At the HSE06 level, Sc2ZrN2 (R-3m) (remark: doubtful: it includes the strain energy of another functional's geometry) shows a formation energy from the elements of -1.61 eV/atom.

According to PBEsol, La2RhGa (P21/m) has a formation energy from the elements of -0.63 eV/atom.

According to PET-MAD-S 1.6+D3(BJ) (machine-learned potential), Cd4HgSeTe4 (Imm2) has a formation energy from the elements of -0.49 eV/atom.

According to PET-OMat-S (machine-learned potential), SrMgAg2In2 (P-3m1) has a formation energy from the elements of -0.30 eV/atom.

At the MS-PBEl level, a freestanding sheet of ZrPtSSe3 (Cm) (layer count 1) (remark: doubtful: it includes the strain energy of another functional's geometry) shows a formation energy from the elements of -0.83 eV/atom.

At the HSE06 level, Sc2Zr2Ag (I4/mmm) (remark: doubtful: it includes the strain energy of another functional's geometry) shows a formation energy from the elements of -0.07 eV/atom.

At the GAM level, InGaAl4Sb2As4 (Cm) shows a formation energy from the elements of 0.13 eV/atom.

According to PET-OMat-S (machine-learned potential), Co3Pd (I4/mmm) has a formation energy from the elements of 0.07 eV/atom.

At the r2SCAN level, Mn3FeNi2 (P4/mmm) (remark: doubtful: it relaxed to a cell whose proportions differ from the given one's by over 8%) shows a formation energy from the elements of -0.16 eV/atom.

According to MACE-MPA-0 (machine-learned potential), SrSm2Al2O7 (I4/mmm) has a formation energy from the elements of -3.36 eV/atom.

At the LDA level, Pt5PdTe12 (C2/m) (remark: doubtful: it includes the strain energy of another functional's geometry) shows a formation energy from the elements of -0.26 eV/atom.

According to HSE06, Sr5CaSSe3Te2 (Cm) has a formation energy from the elements of -2.11 eV/atom.

At the MACE-MPA-0 (machine-learned potential) level, YAlGeO5 (Pbam) shows a formation energy from the elements of -2.91 eV/atom.

According to r2SCAN, La5YP2As4 (C2/m) has a formation energy from the elements of -1.83 eV/atom.

According to optPBE-vdW, BaPt4Si4 (I4/m) (remark: doubtful: it includes the strain energy of another functional's geometry) has a formation energy from the elements of -0.75 eV/atom.

At the PET-OMat-S (machine-learned potential) level, MgHfNiZn (F-43m) shows a formation energy from the elements of -0.26 eV/atom.

According to PBEsol, Pd7CuP2 (I4/mmm) has a formation energy from the elements of -0.40 eV/atom.

At the PBEsol level, HfTi4N5 (Immm) shows a formation energy from the elements of -1.94 eV/atom.

At the PET-OMat-S (machine-learned potential) level, Pt7Cu5 (C2/m) shows a formation energy from the elements of -0.10 eV/atom.

At the PET-OMat-S (machine-learned potential) level, Y6Ag4AlGa (I4/mmm) shows a formation energy from the elements of -0.41 eV/atom.

According to HSE06, Rb2CuAuIBr5 (Fmm2) has a formation energy from the elements of -1.00 eV/atom.

According to PET-OMat-S (machine-learned potential), LaAg2Zn (R-3m) has a formation energy from the elements of -0.25 eV/atom.

At the HSE06 level, BaAu3Tl3 (Pmmn) shows a formation energy from the elements of -0.34 eV/atom.

At the MS2 level, fergusonite YNbO4 (remark: doubtful: it includes the strain energy of another functional's geometry) shows a formation energy from the elements of -3.39 eV/atom.